r²SCAN+D3(BJ) gives SnTaSe$_4$ (C2/m) a mean spacing of neighbouring layers of 6.059 Å.
HSE06+D3 gives RhInF$_6$ (C2/m) a mean spacing of neighbouring layers of 4.221 Å.
r²SCAN+D3(BJ) gives Sn$_2$HfS$_4$Se$_2$ (C2/m) a mean spacing of neighbouring layers of 6.081 Å.
HSE06+D3 gives Bi$_4$Sb$_2$Se$_4$Te$_5$ (Cm) a mean spacing of neighbouring layers of 10.22 Å.